Simulation summary

formula & system & method & bond order (Wiberg) of the In–As linkage to the departing fragment & intrinsic atomic orbital partial charge on the central indium atom [e] & IAO charge on the leaving As [e] \\
\hline
first intermediate along the pathway for aqueous In–As cleavage by HF in InAs modeled as the In(OH)$_2$(H$_2$O)-AsH$_2$ cluster & 6 further explicit waters, etchant at 1 mol/L, a path on which the metal first binds the new group; at this point: with the bond whole and no new group other than water on the metal & ωB97M-V/SMD//B3LYP-D4 & 0.49 & 1.45 & 0.29 \\